{"formula": "BiBaO2Cl", "sg": "No. 63", "case": "+1% biaxial strain in the (001) plane", "xc": "DFT-LDA", "hole eff. mass (directional harmonic avg.) [m_e]": 2.589, "ΔE vs. the undeformed cell [meV/atom]": 1.205, "average of the two in-plane principal stresses (tension taken as positive) [GPa]": 0.922}
{"formula": "ScCu3In2O6", "sg": "C2/m", "case": "+0.8% biaxial strain in the (001) plane", "xc": "DFT (PBEsol)", "remark": "doubtful", "hole eff. mass (directional harmonic avg.) [m_e]": 2.656}
{"formula": "Sn3SO6", "sg": "No. 11", "xc": "mBJ", "remark": "doubtful", "hole eff. mass (directional harmonic avg.) [m_e]": 2.064}
{"formula": "Zn2MgSeTe2", "sg": "No. 156", "xc": "revPBE+D3", "hole eff. mass (directional harmonic avg.) [m_e]": 0.282, "arithmetic mean of the Voigt and Reuss shear moduli [GPa]": 14.88, "E_Hill [GPa]": 40.30, "second-order elastic constant C11 [GPa]": 70.84, "second-order elastic constant C12 [GPa]": 34.57}
{"formula": "Sn2HfBa3O9", "sg": "No. 123", "case": "+1% uniaxial strain along [110]", "xc": "DFT (PBEsol)", "remark": "doubtful", "hole eff. mass (directional harmonic avg.) [m_e]": 1.824}
{"formula": "MoWS4", "case": "sheet, +4.5% uniaxial strain in its plane, at right angles to a shortest lattice vector", "xc": "LAK", "hole eff. mass (directional harmonic avg.) [m_e]": 1.912}
{"formula": "Ge3Si7", "sg": "No. 8", "case": "-0.8% uniaxial strain along [010]", "xc": "GFN1-xTB (tight binding)", "remark": "doubtful: the gap is so narrow that the bands may be inverted", "hole eff. mass (directional harmonic avg.) [m_e]": 0.236}
{"formula": "K3Ta2NbO9", "sg": "P4/mmm", "xc": "DFT (PBEsol)", "remark": "doubtful", "hole eff. mass (directional harmonic avg.) [m_e]": 1.477}